DFT results

* Sr5Bi6NiO12Br6 (Amm2): r2SCAN+rVV10 density 6.52 g/cm³, energy above competing phases 43 meV/atom, cohesive energy 4.42 eV/atom
* SrNi2C2 (Cmmm): r2SCAN density 5.07 g/cm³, energy above competing phases 204 meV/atom, cohesive energy 5.21 eV/atom, states at Fermi level 0.59 per eV per atom
* NiTeSe5 (P1, triclinic): r2SCAN+rVV10 density 5.25 g/cm³, energy above competing phases 40 meV/atom, cohesive energy 3.10 eV/atom
* Co2Ru5 (Cm, monoclinic): r2SCAN density 11.57 g/cm³, energy above competing phases 26 meV/atom, cohesive energy 5.82 eV/atom, states at Fermi level 0.82 per eV per atom